DFT results

We ran HSE03 on the (11-20) surface of In2NP (P3m1) (5.8 Å film) and found that its calculated smallest direct gap is 1.263 eV.
When a 2D sheet of ordered Sn0.5Ge0.5Se (P21/m, monoclinic) (3-layer stack) is calculated with DFT (LDA) (remark: doubtful), the electron affinity is 3.86 eV.